{"compound": "clean (0001) surface of cobalt", "system": "surface Co atom (bonded to 9 Co, and to Al of the adsorbate; level with the adsorbate-free surface's top heavy atom; one of 3 alike) beside reacted AlCl3 (split into AlCl (on Co) and 2 × Cl (on Co)), surface concentration Γ = 1.19 nm⁻²", "method": "r2SCAN ΔSCF on r2SCAN+rVV10 geometries", "remark": "its lab check passed, but had no case like this; its calibration, in a metal, may not carry over; other products may be lower; about the mean of a spin-split line", "Co 2p3/2 core-electron binding energy (CEBE) from E_F on a scale anchored to one measured line [eV]": 778.39}
{"compound": "reaction [Zn(H2O)6]²⁺ + CH3S⁻ ⇌ [Zn(CH3S)(H2O)4]⁺ + 2 H2O in aqueous solution", "system": "ligand, in any protonation state: methanethiolate", "method": "PBE0-D3(BJ)/SMD//B3LYP-D4 with 12 explicit outer waters", "remark": "the same calculation in ωB97M-V/SMD missed its lab check; the method's mean absolute error on like measurements is 2.2 log units; a structure keeps a stray imaginary mode", "base-10 logarithm of the binding constant K at 25 °C": 9.2}
{"compound": "Al5W", "space_group": "P6_322", "system": "antisite aluminum on the tungsten sublattice (Al_{W})", "method": "PBEsol + dilute-defect thermodynamics", "remark": "not checked against measurements", "Arrhenius formation energy at 300 °C at exact stoichiometry [eV]": 1.48, "effective formation energy at 300 °C with 0.2 at.% excess Al [eV]": 0.00, "effective formation energy at 300 °C with 0.2 at.% excess W [eV]": 3.02}
{"compound": "reaction CpH* → (Cp)* + H* on Si-terminated PtSi(011) (axes b < a < c)", "method": "harmonic transition-state theory on RPBE//rev-vdW-DF2", "remark": "a much lower path may exist", "log₁₀ of the forward rate constant k_f (s⁻¹) at 200 °C": 0.2, "log₁₀ of the forward rate constant k_f (s⁻¹) at 300 °C": 2.5, "log₁₀ of the forward rate constant k_f (s⁻¹) at 400 °C": 4.2, "log10 of the site-normalized backward rate constant in s⁻¹ at unit coverages, 300 °C": 3.8, "log₁₀ of the surface reaction probability per collision from the gas phase at 300 °C": -6.1}
{"compound": "CH2C(O)CHNCH2O* dissociation to CH2NCHC(CH2)O* + O* at the (111) surface of copper", "method": "rev-vdW-DF2", "remark": "not checked against measurements", "reaction energy with each species adsorbed separately [eV]": 0.61}
{"compound": "monoclinic ZrO2", "space_group": "P21/c", "system": "interstitial Mo", "method": "r²SCAN", "remark": "this charge state isn't settled", "shortest Mo–O separation, defect charge +4 [angstrom]": 1.85, "shortest Mo–O separation, defect charge +2 [angstrom]": 2.06}
{"compound": "amorphous In-Ga-Zn oxide (In:Ga:Zn = 4:2:3)", "system": "In atom (bonded to 6 O; 3.69 Å from the defect) at an O vacancy (charge 0; the missing O was bonded to 2 In and 1 Ga; nearest metals Ga at 1.4 Å, In at 1.8 Å, In at 2.3 Å, Zn at 2.7 Å and Zn at 3.4 Å)", "method": "HSE06 on r2SCAN geometries", "remark": "such values missed their lab check, which had only other elements; a learned potential made the glass", "¹¹⁵In quadrupole coupling C_Q (eQV_zz/h) [MHz]": -143}
{"compound": "amorphous In-Ga-Zn oxide (In:Ga:Zn = 10:1:1)", "system": "In atom (bonded to 6 O at 2.11 to 2.41 Å), defect-free, quenched sample 4", "method": "LAK on r2SCAN geometries", "remark": "such values missed their lab check, which had only other elements; a learned potential made the glass", "¹¹⁵In quadrupole coupling C_Q (eQV_zz/h) [MHz]": 213}